Relaxed structures from a DFT study of interstitial Ni at the perfect screw dislocation in GaP (F-43m)

They can include metastable forms and reference structures, such as a clean host or a free molecule. Learned potentials proposed many of the starting structures, and made any amorphous part.

The defect in the dipole's cell (Ga288NiP288), relaxed in r2SCAN:
577
Lattice="20.4179 -18.8984 1.9269 19.8643 18.8984 -1.9277 0 0 15.4207" pbc="T T T"
Ga 28.943 9.836 -0.943
P 13.308 8.985 -0.72
P 26.705 9.091 -0.736
Ga 13.306 6.625 -0.645
Ga 15.532 9.787 -0.574
Ga 24.449 13.037 -0.578
P 17.796 5.887 -0.48
P 24.483 5.94 -0.541
Ga 20.017 6.697 -0.465
P 20.007 9.057 -0.509
Ga 22.231 9.866 -0.548
P 15.53 12.148 -0.546
P 22.223 12.228 -0.492
Ga 17.75 12.957 -0.458
Ga 17.825 3.529 -0.336
P 17.728 15.316 -0.321
Ga 19.94 16.136 -0.29
Ga 15.792 0.364 -0.038
Ga 22.325 0.418 -0.042
Ga 39.148 0.385 0.017
P 19.868 18.491 -0.035
Ga 5.563 0.458 0.097
P 24.696 -3.525 0.393
Ga 13.577 -2.844 0.37
P 5.474 2.804 0.37
Ga 34.586 3.477 0.408
Ga 26.919 -2.716 0.484
Ga 28.822 0.493 0.451
P 32.364 2.654 0.577
Ga 7.699 3.552 0.611
Ga 11.349 -6.054 0.741
P 11.394 -3.735 0.662
P 7.7 5.922 0.715
P 29.225 -6.688 0.824
Ga 30.075 6.684 0.858
P 30.08 9.048 0.937
Ga 9.933 6.664 1.033
P 9.94 9.029 0.955
P 9.088 -6.701 1.069
Ga 31.448 -5.92 1.156
P 31.431 -3.537 1.238
Ga 27.823 3.667 1.229
P 27.822 6 1.159
Ga 12.181 9.773 1.167
Ga 25.587 9.887 1.229
P 12.241 2.676 1.298
P 14.441 5.853 1.325
P 25.589 12.253 1.302
Ga 6.768 -2.662 1.449
Ga 16.665 6.654 1.425
Ga 23.362 6.728 1.393
P 16.657 9.016 1.37
P 23.358 9.09 1.363
Ga 18.881 9.823 1.419
Ga 14.406 12.928 1.371
P 4.554 -3.498 1.515
Ga 33.665 -2.813 1.519
P 10.306 -0.553 1.506
P 25.622 2.791 1.532
Ga 14.457 3.491 1.474
P 21.14 5.919 1.471
P 18.871 12.184 1.463
Ga 21.091 12.994 1.46
P 18.947 2.74 1.628
Ga 21.159 3.559 1.612
P 21.059 15.352 1.609
P 33.536 -0.458 1.834
P 23.385 -0.386 1.941
Ga 2.195 0.421 1.923
Ga 12.446 0.352 1.85
Ga 19.021 0.387 1.908
Ga 25.559 0.42 1.871
Ga 35.775 0.358 1.926
P 16.819 -0.437 1.955
P 6.688 -0.325 2.003
P 19.222 -16.158 2.198
Ga 21.437 -15.339 2.215
P 21.33 -3.552 2.213
Ga 16.885 -2.793 2.194
P 14.673 -3.606 2.317
Ga 23.542 -2.734 2.256
P 35.73 2.707 2.286
Ga 4.36 3.584 2.31
P 21.414 -12.979 2.35
Ga 16.935 -12.249 2.392
Ga 23.637 -12.176 2.425
P 16.93 -9.886 2.445
Ga 19.154 -9.08 2.399
P 19.144 -6.719 2.353
Ga 14.682 -5.965 2.444
Ga 21.365 -5.911 2.36
P 14.708 -13.054 2.486
P 23.635 -9.812 2.456
P 25.864 -6.644 2.518
P 28.123 -3.486 2.537
Ga 10.198 -2.801 2.5
Ga 12.456 -9.11 2.649
Ga 25.861 -9.007 2.587
P 8.826 2.882 2.624
Ga 31.219 3.514 2.626
P 12.459 -6.753 2.666
Ga 28.104 -5.865 2.691
P 31.218 5.88 2.722
Ga 8.745 0.562 2.897
Ga 28.949 9.859 2.913
Ga 28.824 0.612 2.986
P 11.08 5.864 3.026
P 32.605 -6.771 3.076
Ga 7.963 -5.861 3.056
P 28.958 2.931 3.137
Ga 11.079 3.494 3.123
Ga 26.699 6.757 3.127
P 13.305 9.002 3.14
P 26.707 9.113 3.131
P 7.988 -3.484 3.218
Ga 30.343 -2.809 3.217
Ga 13.311 6.639 3.214
P 24.48 5.953 3.316
P 20.006 9.05 3.346
Ga 15.532 9.793 3.282
Ga 22.23 9.858 3.307
P 15.527 12.155 3.311
Ga 24.447 13.029 3.27
P 34.818 -3.61 3.422
Ga 24.492 3.593 3.441
P 17.791 5.876 3.377
Ga 20.013 6.688 3.392
P 22.223 12.22 3.362
Ga 17.748 12.962 3.398
Ga 37.029 -2.794 3.549
Ga 3.407 -2.723 3.5
P 15.593 2.701 3.463
Ga 17.816 3.515 3.525
P 17.723 15.322 3.538
P 22.28 2.778 3.56
Ga 19.935 16.142 3.57
P 3.266 -0.378 3.83
P 36.967 -0.436 3.792
P 26.79 -0.327 3.798
Ga 15.638 0.356 3.83
Ga 22.312 0.425 3.838
Ga 39.171 0.386 3.844
P 19.852 18.497 3.833
P 13.39 -0.459 3.925
P 20.132 -0.41 3.86
Ga 5.447 0.426 3.916
Ga 32.591 0.36 3.891
P 22.563 -16.124 4.12
P 18.006 -3.583 4.136
Ga 20.215 -2.765 4.112
Ga 18.089 -15.381 4.156
P 24.692 -3.504 4.24
Ga 13.529 -2.809 4.226
P 30.453 -0.556 4.224
P 5.486 2.796 4.227
P 18.065 -13.019 4.298
Ga 20.288 -12.208 4.286
P 20.281 -9.846 4.328
P 22.498 -6.677 4.312
Ga 18.029 -5.942 4.275
Ga 26.906 -2.673 4.314
Ga 34.6 3.498 4.274
P 24.758 -12.956 4.358
Ga 15.813 -9.108 4.389
Ga 22.507 -9.04 4.367
P 15.809 -6.749 4.357
Ga 24.724 -5.869 4.402
P 32.383 2.684 4.443
Ga 13.59 -12.263 4.457
Ga 26.983 -12.171 4.53
P 13.59 -9.907 4.529
P 26.984 -9.814 4.536
P 11.281 -3.507 4.499
Ga 7.69 3.669 4.506
Ga 11.301 -5.902 4.59
P 7.684 5.998 4.583
P 29.23 -6.707 4.674
Ga 30.072 6.687 4.71
Ga 29.221 -9.068 4.755
P 9.942 9.04 4.81
P 30.08 9.05 4.788
P 9.081 -6.671 4.93
Ga 9.937 6.678 4.885
Ga 31.491 -6.059 4.993
P 27.827 5.977 5.024
Ga 12.183 9.773 5.046
P 31.536 -3.736 5.056
Ga 27.811 3.625 5.112
Ga 25.575 9.899 5.087
P 12.227 2.629 5.184
P 14.434 5.837 5.183
P 16.656 9.013 5.224
P 23.355 9.087 5.222
P 25.574 12.255 5.163
Ga 14.409 12.923 5.237
Ga 6.786 -2.698 5.278
Ga 14.449 3.468 5.34
P 21.139 5.919 5.33
Ga 16.66 6.649 5.281
Ga 23.359 6.725 5.254
Ga 18.881 9.823 5.274
P 18.873 12.185 5.317
Ga 21.096 12.998 5.313
P 4.561 -3.511 5.363
Ga 33.719 -2.846 5.366
P 25.607 2.816 5.381
Ga 8.717 0.52 5.515
P 18.954 2.741 5.486
Ga 21.167 3.56 5.472
P 21.069 15.359 5.461
P 33.779 -0.488 5.693
Ga 19.03 0.386 5.75
Ga 25.642 0.466 5.673
P 6.577 -0.373 5.792
P 16.831 -0.44 5.761
P 23.449 -0.369 5.781
Ga 2.194 0.421 5.808
Ga 35.932 0.362 5.781
Ga 12.356 0.318 5.919
P 19.225 -16.159 6.048
Ga 16.883 -2.794 6.039
Ga 21.439 -15.344 6.066
P 14.671 -3.61 6.143
P 21.342 -3.543 6.074
Ga 23.555 -2.72 6.114
P 35.757 2.704 6.135
Ga 4.357 3.583 6.15
P 21.416 -12.984 6.203
P 19.15 -6.712 6.213
Ga 21.372 -5.903 6.218
Ga 16.942 -12.239 6.25
Ga 23.638 -12.178 6.28
P 16.935 -9.877 6.305
P 23.63 -9.818 6.309
Ga 19.159 -9.073 6.257
Ga 14.683 -5.969 6.286
P 14.717 -13.038 6.351
Ga 25.859 -9.03 6.436
P 25.852 -6.667 6.365
P 28.084 -3.528 6.354
P 8.821 2.759 6.414
Ga 12.455 -9.108 6.472
P 12.454 -6.748 6.462
Ga 28.085 -5.893 6.533
P 30.433 -0.576 6.507
Ga 31.19 3.511 6.483
Ga 10.198 -2.893 6.568
P 31.207 5.88 6.575
Ga 28.945 9.848 6.769
Ga 7.944 -5.87 6.924
Ga 30.333 -2.909 6.856
P 10.292 -0.569 6.911
P 11.066 5.863 6.876
P 32.605 -6.773 6.97
P 28.946 2.83 6.985
Ga 11.04 3.497 6.953
Ga 26.693 6.776 6.967
P 13.308 8.983 6.998
P 26.701 9.122 6.98
P 7.948 -3.509 7.104
Ga 13.306 6.624 7.069
Ga 15.533 9.786 7.138
Ga 24.45 13.037 7.135
P 17.797 5.889 7.233
P 24.485 5.95 7.175
Ga 20.018 6.698 7.249
P 20.008 9.058 7.204
Ga 22.233 9.867 7.164
P 15.53 12.147 7.17
P 22.224 12.228 7.221
P 34.818 -3.618 7.301
P 15.617 2.708 7.324
Ga 24.507 3.588 7.321
Ga 17.75 12.956 7.254
Ga 37.026 -2.798 7.416
Ga 3.42 -2.716 7.351
P 22.293 2.777 7.423
Ga 17.828 3.531 7.379
P 17.728 15.316 7.395
Ga 19.94 16.136 7.423
Ga 32.497 0.317 7.536
P 3.345 -0.367 7.693
P 20.153 -0.398 7.722
P 26.677 -0.396 7.66
P 36.973 -0.444 7.698
Ga 15.794 0.367 7.679
Ga 22.371 0.423 7.7
Ga 39.164 0.386 7.726
Ga 28.775 0.576 7.697
P 19.866 18.491 7.682
P 13.643 -0.485 7.762
Ga 5.563 0.458 7.808
P 22.558 -16.122 7.979
Ga 18.103 -15.371 8.011
P 18.003 -3.571 7.991
Ga 20.22 -2.755 7.97
Ga 20.294 -12.206 8.139
Ga 18.026 -5.933 8.131
P 24.695 -3.522 8.095
Ga 13.579 -2.84 8.082
P 5.474 2.805 8.081
Ga 34.587 3.47 8.112
P 18.073 -13.014 8.153
P 24.759 -12.955 8.216
P 20.284 -9.846 8.183
Ga 15.807 -9.1 8.246
Ga 22.508 -9.042 8.223
P 15.801 -6.737 8.214
P 22.498 -6.682 8.167
Ga 26.919 -2.724 8.181
Ga 13.58 -12.247 8.314
Ga 24.723 -5.882 8.255
P 32.361 2.635 8.262
Ga 7.7 3.553 8.321
Ga 26.98 -12.153 8.415
P 13.574 -9.879 8.384
P 26.983 -9.799 8.404
P 11.396 -3.731 8.373
P 7.7 5.923 8.425
P 29.221 -6.691 8.525
Ga 11.351 -6.048 8.452
Ga 29.226 -9.058 8.613
Ga 30.087 6.701 8.569
P 30.087 9.061 8.648
Ga 9.932 6.668 8.742
P 9.938 9.034 8.664
P 9.09 -6.692 8.78
Ga 31.452 -5.945 8.836
P 31.451 -3.571 8.876
Ga 27.849 3.719 8.932
P 27.829 6.039 8.862
Ga 12.176 9.786 8.88
P 12.239 2.678 9.009
P 14.439 5.856 9.04
Ga 25.588 9.891 8.952
P 25.589 12.256 9.019
Ga 16.664 6.657 9.137
Ga 23.364 6.732 9.109
P 16.656 9.019 9.084
P 23.359 9.093 9.078
Ga 18.88 9.825 9.131
Ga 14.398 12.934 9.081
P 4.554 -3.498 9.228
Ga 33.677 -2.812 9.213
Ga 6.767 -2.662 9.161
P 10.304 -0.551 9.215
P 25.663 2.815 9.247
Ga 14.454 3.494 9.186
P 21.142 5.921 9.185
P 18.869 12.185 9.177
Ga 21.09 12.995 9.172
P 18.953 2.742 9.341
Ga 21.167 3.56 9.328
P 21.057 15.353 9.323
P 33.554 -0.463 9.515
Ga 2.194 0.42 9.636
Ga 12.442 0.354 9.561
Ga 19.035 0.389 9.626
Ga 35.787 0.355 9.62
Ga 25.719 0.455 9.615
P 16.829 -0.433 9.669
P 23.507 -0.366 9.682
P 6.686 -0.324 9.715
P 19.224 -16.158 9.909
Ga 21.438 -15.339 9.926
P 21.357 -3.539 9.927
Ga 16.891 -2.79 9.907
P 14.677 -3.602 10.029
Ga 23.58 -2.723 9.98
P 35.725 2.702 9.994
Ga 4.359 3.584 10.021
P 21.414 -12.98 10.061
Ga 16.937 -12.249 10.101
Ga 23.636 -12.177 10.136
Ga 19.159 -9.076 10.109
P 19.153 -6.712 10.064
Ga 21.376 -5.901 10.073
P 14.709 -13.056 10.193
P 16.933 -9.884 10.155
P 23.632 -9.815 10.166
P 25.857 -6.652 10.225
Ga 14.687 -5.96 10.155
P 28.103 -3.509 10.228
Ga 10.198 -2.799 10.211
Ga 29.078 0.675 10.162
Ga 25.857 -9.012 10.296
P 8.825 2.884 10.335
Ga 31.245 3.523 10.325
Ga 12.462 -9.101 10.36
P 12.464 -6.747 10.377
Ga 28.094 -5.879 10.395
P 31.233 5.887 10.426
Ga 8.744 0.563 10.608
Ga 28.95 9.856 10.627
P 11.079 5.869 10.736
P 32.592 -6.754 10.788
Ga 7.964 -5.859 10.769
Ga 30.336 -2.851 10.802
P 28.996 2.917 10.79
Ga 11.078 3.497 10.834
P 26.712 9.1 10.85
P 7.988 -3.483 10.93
Ga 13.307 6.65 10.925
Ga 26.712 6.738 10.854
P 13.298 9.016 10.854
P 24.486 5.95 11.029
Ga 15.528 9.8 10.993
Ga 22.229 9.86 11.02
P 15.518 12.162 11.023
Ga 24.447 13.029 10.985
P 34.802 -3.604 11.136
P 17.79 5.878 11.087
Ga 20.012 6.69 11.102
P 20.005 9.051 11.057
P 22.222 12.22 11.074
Ga 17.741 12.965 11.11
Ga 3.406 -2.724 11.213
P 15.591 2.701 11.171
Ga 17.813 3.516 11.232
Ga 24.508 3.591 11.156
Ga 37.016 -2.792 11.261
P 22.295 2.777 11.271
P 17.712 15.326 11.251
Ga 19.926 16.142 11.282
P 30.478 -0.591 11.441
P 3.264 -0.378 11.544
P 36.948 -0.436 11.508
Ga 15.633 0.356 11.535
P 19.843 18.497 11.546
P 13.386 -0.459 11.633
P 20.165 -0.406 11.568
P 27.033 -0.321 11.635
Ga 5.446 0.427 11.628
Ga 22.358 0.422 11.55
Ga 32.587 0.351 11.594
Ga 39.156 0.385 11.558
P 22.562 -16.124 11.831
P 18.016 -3.58 11.846
Ga 20.228 -2.761 11.822
Ga 18.084 -15.382 11.865
Ga 13.527 -2.809 11.935
P 5.486 2.797 11.938
P 18.064 -13.019 12.009
Ga 20.288 -12.208 11.996
P 20.282 -9.845 12.039
P 22.506 -6.673 12.024
Ga 18.035 -5.939 11.985
P 24.729 -3.497 11.96
Ga 34.588 3.489 11.989
P 24.758 -12.956 12.069
Ga 15.818 -9.105 12.099
Ga 22.509 -9.037 12.078
P 15.815 -6.746 12.067
Ga 24.734 -5.864 12.115
Ga 26.965 -2.679 12.06
Ga 13.6 -12.258 12.166
Ga 26.983 -12.17 12.241
P 13.596 -9.902 12.239
P 26.984 -9.812 12.247
P 11.28 -3.508 12.209
P 32.371 2.673 12.156
Ga 7.689 3.671 12.217
Ga 11.301 -5.902 12.301
P 7.684 6.001 12.294
P 29.225 -6.7 12.384
Ga 30.074 6.667 12.421
Ga 29.22 -9.06 12.465
P 9.94 9.047 12.521
P 30.078 9.034 12.498
P 9.081 -6.673 12.642
Ga 9.937 6.683 12.596
Ga 31.478 -6.011 12.704
P 31.488 -3.683 12.75
P 27.847 5.899 12.732
Ga 27.848 3.515 12.844
Ga 12.175 9.798 12.758
Ga 25.578 9.89 12.8
Ni 29.014 -0.091 12.889
P 12.226 2.629 12.893
P 14.433 5.838 12.89
P 16.654 9.015 12.932
P 23.355 9.085 12.932
P 25.575 12.248 12.875
Ga 14.399 12.934 12.949
Ga 6.786 -2.698 12.989
Ga 14.447 3.469 13.047
P 21.138 5.919 13.037
Ga 16.658 6.65 12.99
Ga 23.359 6.723 12.963
Ga 18.879 9.824 12.983
P 18.872 12.187 13.025
Ga 21.095 12.999 13.023
P 4.561 -3.512 13.076
Ga 33.683 -2.834 13.074
P 25.614 2.794 13.094
Ga 8.716 0.521 13.226
P 18.95 2.74 13.189
Ga 21.164 3.56 13.175
P 21.068 15.359 13.169
P 33.725 -0.481 13.432
Ga 19.022 0.385 13.441
Ga 25.691 0.45 13.419
P 6.578 -0.373 13.503
P 16.825 -0.442 13.46
P 23.481 -0.377 13.501
Ga 2.187 0.421 13.52
Ga 35.892 0.353 13.498
Ga 12.353 0.317 13.628
Ga 16.881 -2.796 13.745
P 19.219 -16.16 13.759
Ga 21.434 -15.345 13.776
P 21.351 -3.543 13.784
Ga 23.569 -2.728 13.825
P 35.748 2.7 13.85
P 21.414 -12.985 13.914
P 19.152 -6.713 13.924
Ga 21.375 -5.904 13.929
P 14.668 -3.613 13.851
Ga 4.356 3.583 13.86
Ga 16.939 -12.243 13.962
Ga 23.637 -12.179 13.99
P 16.934 -9.88 14.016
P 23.63 -9.82 14.02
Ga 19.159 -9.074 13.968
Ga 14.681 -5.973 13.995
P 14.714 -13.045 14.062
Ga 25.859 -9.031 14.147
P 25.853 -6.67 14.08
P 28.096 -3.539 14.094
P 8.821 2.76 14.125
Ga 12.452 -9.115 14.182
P 12.452 -6.755 14.172
Ga 31.164 3.482 14.216
Ga 28.086 -5.895 14.254
Ga 10.197 -2.894 14.278
P 31.199 5.858 14.29
P 30.37 -0.548 14.524
Ga 7.944 -5.874 14.636
Ga 30.333 -2.87 14.607
P 10.291 -0.57 14.622
P 11.066 5.863 14.585
P 32.588 -6.74 14.688
Ga 11.04 3.497 14.663
Ga 26.705 6.735 14.669
P 7.948 -3.512 14.815
P 28.953 2.701 14.758
P 34.795 -3.606 15.011
P 15.616 2.706 15.03
Ga 24.497 3.58 15.027
Ga 37.009 -2.795 15.128
Ga 3.419 -2.715 15.06
P 22.28 2.774 15.123
Ga 32.45 0.338 15.304
P 3.345 -0.366 15.402
P 20.119 -0.405 15.413
P 26.697 -0.388 15.436
P 36.951 -0.441 15.414
P 13.642 -0.488 15.468
P 22.555 -16.122 15.689
Ga 18.094 -15.375 15.722
P 17.994 -3.577 15.698
Ga 20.208 -2.761 15.672
Ga 20.292 -12.209 15.85
Ga 18.02 -5.939 15.839
P 18.07 -13.017 15.864
P 24.759 -12.955 15.927
P 20.283 -9.849 15.894
Ga 22.507 -9.044 15.934
P 15.796 -6.743 15.924
P 22.498 -6.684 15.88
Ga 13.571 -12.26 16.026
Ga 15.802 -9.106 15.956
Ga 24.723 -5.884 15.968
Ga 26.98 -12.152 16.126
P 13.569 -9.889 16.094
P 26.984 -9.797 16.116
Ga 29.227 -9.055 16.329
